Calculated properties

Crystal; Symmetry; System; Method; Remark; Result
cubic CuMoTiZr; F-43m; -; r2SCAN meta-GGA; -; length of lattice vector a 6.404 angstrom
MnHfAs2; P-3m1; -; r2SCAN meta-GGA; -; "length of lattice vector a 3.758 angstrom; unit-cell parameter c 12.42 angstrom"
rhombohedral V2CAs2; R-3m; -; r2SCAN+D3(BJ); -; "length of lattice vector a 2.966 angstrom; unit-cell parameter c 28.66 angstrom; density 6.018 g cm⁻³; average nearest-neighbour interatomic distance 2.251 angstrom; average layer-to-layer distance 9.554 angstrom"
tetragonal Ga2CoMn; P4/mmm; Ni substitutional on Co, 1/8 substitution; r2SCAN meta-GGA; doubtful; "length of lattice vector a 2.796 angstrom; unit-cell parameter c 6.558 angstrom; average distance from the dopant site to its 12 nearest neighbors 2.582 angstrom; lattice volume change on a per-atom basis 0.215 %"
monoclinic ordered In0.6Al0.4As0.2Sb0.8; C2; Bi substitutional on Sb (site 3 of 4), 1/12 substitution; r2SCAN meta-GGA; -; "length of lattice vector a 6.317 angstrom; length of lattice vector b 31.61 angstrom; unit-cell parameter c 4.457 angstrom; average distance from the dopant site to its 4 nearest neighbors 2.746 angstrom; lattice volume change on a per-atom basis 0.595 %"
TaS2; -; two-dimensional (2D) nanosheet; r2SCAN meta-GGA; -; "length of lattice vector a 3.384 angstrom; thickness excluding van der Waals radii 3.025 angstrom"
trigonal MoVTa2C2; P3m1; -; r2SCAN meta-GGA; -; "length of lattice vector a 3.051 angstrom; unit-cell parameter c 9.483 angstrom"
trigonal Cu2ScCaGe2; P-3m1; Ga substitutional on Ge, 25% Ga-doped; r2SCAN meta-GGA; -; "length of lattice vector a 4.233 angstrom; unit-cell parameter c 7.050 angstrom; average distance from the dopant site to its 3 nearest neighbors 2.447 angstrom; lattice volume change on a per-atom basis 0.277 %"